Simulation summary

Compound & System & Functional & Remark & Filled Kohn-Sham level of H relative to the conduction band minimum, charge -1 [eV] \\
\hline
H_i defect in amorphous In-Mg oxide, cation ratio In:Mg = 5:1 & mean of the values at the individual sites & r2SCAN & a learned potential made the glass; probably too shallow; leaves out levels buried in the valence band, so may be too shallow & -0.85 \\